Calculated properties

- BN (space group F-43m), vacancy of B next to interstitial H, charge -1, spin 1/2, about Cs symmetry, nucleus: N with 3 B at 1.48 to 1.50 Å, 2.77 Å from the atom with the most spin, mean of 2 alike: r2SCAN on HSE06 geometries ¹⁴N NQCC -2.30 MHz, Voronoi spin population of the atom 0.091 electrons
- wurtzite AlN (space group P63mc), B on Al's site next to Mg on Al's site, charge 0, spin 1/2, about Cs symmetry, nucleus: N with 4 Al at 1.88 to 1.89 Å, 2.9 Å from the atom with the most spin, mean of 2 alike: r2SCAN on HSE06 geometries ¹⁴N NQCC -0.17 MHz, Voronoi spin population of the atom 0.043 electrons
- β-silicon nitride, (Hf_Si–C_Si) defect complex, charge +1, spin 1/2, about C1 symmetry, nucleus: N with 2 Si at 1.70 to 1.71 Å and 1 Hf at 1.99 Å, 2.67 Å from the atom with the most spin: r2SCAN on HSE06 geometries (remark: the sign means little, as η is near 1) ¹⁴N NQCC 1.04 MHz